DFT results

With r2SCAN meta-GGA, we obtain for the (211) surface of LiCuBe4 in F-43m a surface energy of 2.15 J/m2.

With r2SCAN meta-GGA, we obtain for a (001)-oriented NaAgZr2N2S2 surface in Pm a surface energy of 0.36 J/m2.

With r2SCAN meta-GGA, we obtain for a (103)-oriented Sm2MnCo3Si4 surface in P-4m2 a surface energy of 1.60 J/m2.

Calculations on the (411) surface of K3BaNb4O12 in Im-3m with r2SCAN meta-GGA yield a surface energy of 1.00 J/m2.

With r2SCAN meta-GGA, we obtain for a (110) slab of barium monoferrite (BaFe2S4) (remark: perhaps lowered by a distortion) a surface energy of 0.34 J/m2.

Calculations on the (01-11) surface of LiSr6Ca4Cr6O26 in P-3 with r2SCAN meta-GGA yield a surface energy of 0.68 J/m2.

With r2SCAN+rVV10, we obtain for a (110)-oriented In12P10S3 surface in Cmc21 a surface energy of 0.69 J/m2.

With DFT (PBEsol), we obtain for the (103) surface of ScTi4Mn2 in I4/mmm a surface energy of 1.98 J/m2.